Task: estimate the r2SCAN+rVV10 result for Y- and Nb-codoped o-HfO₂ (Pca2₁), Y at 12.5% and Nb at 12.5% of the cation sublattice (stress-free, one quasi-random Hf24Y4Nb4O64 cell).
Answer: average Z*_Born(Y) 4.00 e, average Z*_Born(Hf) 5.25 e, average Z*_Born(Nb) 6.19 e and average Z*_Born(O) -2.61 e

Task: estimate the scalar-relativistic r2SCAN result for a two-atom system of uncharged Rb and Au in free space (lowest electronic state found, head-on collision, by centre-of-mass energy) (remark: not checked against measurements).
Answer: minimum internuclear distance at a collision energy of 1 eV 2.044 angstrom, minimum internuclear distance at a collision energy of 3 eV 1.930 angstrom, minimum internuclear distance at a collision energy of 10 eV 1.719 angstrom, minimum internuclear distance at a collision energy of 30 eV 1.477 angstrom, minimum internuclear distance at a collision energy of 100 eV 1.199 angstrom and minimum internuclear distance at a collision energy of 300 eV 0.958 angstrom